First-principles data

| compound | symmetry | case | theory | remark | result |
|---|---|---|---|---|---|
| cubic Pu2C3 | I-43d, cubic | (100) surface plane, terminated by a half-occupied layer of C, with Pu2C beneath | r²SCAN | - | tensile surface stress averaged over directions -0.4 N/m |
| monoclinic Ba8IrO2 | C2/m, monoclinic | (010) surface plane, terminated by 2 Ba, with Ba4IrO2 beneath | r²SCAN+rVV10 | - | surface energy 0.3 J/m2 |
| tetragonal FeCoAl2 | I4/mmm, tetragonal | (112) surface plane, FeCoAl2-terminated, with FeCoAl2 beneath | r²SCAN | - | tensile surface stress averaged over directions 1.7 N/m |
| monoclinic Ba2TiO4 | - | F atom occupying an O lattice site (F_O), site 4e at 0.28 0.01 0.57 | r²SCAN with HSE06 band edges | further charges may be stable | unpaired electrons (charge +1) 0.00; unpaired electrons (charge 0) 1; unpaired electrons (charge -1) 0.00 |
| baddeleyite-type HfO2 | - | C atom occupying an O lattice site complexed with a Si atom occupying a Hf lattice site (C_O–Si_Hf) | HSE | - | net spin moment (charge +4) 0 μB; net spin moment (charge +3) 1 μB; net spin moment (charge +2) 0 μB; net spin moment (charge -2) 0 μB |
| hexagonal La3MgAlS7 | P63, hexagonal | vanadium atom occupying a Mg lattice site, in the growth that favours it most | r²SCAN with HSE06 band edges | further charges may be stable | formation energy with Fermi level in mid gap 0.11 eV |
| chalcopyrite MgSiAs2 | I-42d | (101) surface, ending in half a plane of As over Mg | r²SCAN | - | surface energy 0.9 J/m2 |
| 4H-GaSe | - | Cl atom occupying a Se lattice site (Cl_Se), site 2a at 0 0 0.36, in the growth that favours it most | r²SCAN+rVV10 with HSE06 band edges | - | formation energy with Fermi level in mid gap 1.19 eV |
| orthorhombic ZrCr2 | Cmcm, orthorhombic | (110) surface plane, Zr2Cr-terminated, with 2 Cr beneath | r²SCAN | - | tensile surface stress averaged over directions 0.5 N/m |
| BaZr0.2Si0.8(PO4)2 | C2/m, monoclinic | chemically disordered alloy | HSE | - | calculated band gap with spin-orbit coupling 6.31 eV |
| orthorhombic Hg2BeTe3 | Cmc21, orthorhombic | Te vacancy (V_Te), site 8b at 0.15 0.19 0.39 | r²SCAN+rVV10 with HSE06 band edges | - | transition level above valence band (+2/0) 0.10 eV; transition level below conduction band (+2/0) 1.12 eV; transition level above valence band (0/-2) 0.87 eV; transition level below conduction band (0/-2) 0.35 eV |
| tetragonal CaLa2Mg3 | P4/mmm, tetragonal | isolated Nb solute atom | r²SCAN | it replaces Mg; with a chemical potential of -0.23 eV for the replaced atom | heat of solution from its element 1.18 eV |
| AlB2-type MnB2 | P6/mmm | B migration by the vacancy mechanism, path: the easiest | r²SCAN on a learned potential's paths | - | migration barrier 0.98 eV |
| rock-salt SrO | Fm-3m | Sr vacancy, in the growth that favours it most | r²SCAN with HSE06 band edges | - | formation energy with Fermi level in mid gap 0.80 eV |
| monoclinic CaV2O6 | C2/m, monoclinic | Cl atom occupying an O lattice site (Cl_O), site 4i at 0.09 0 0.73 | r²SCAN with HSE06 band edges | - | emission width at 300 K (hole capture at charge 0) 0.61 eV |
| tetragonal Ag2CdSiSe4 | I-42m, tetragonal | Se vacancy (V_Se) | HSE | - | transition level above valence band (+2/0) 0.44 eV; transition level below conduction band (+2/0) 0.96 eV; transition level above valence band (0/-1) 1.10 eV; transition level below conduction band (0/-1) 0.30 eV |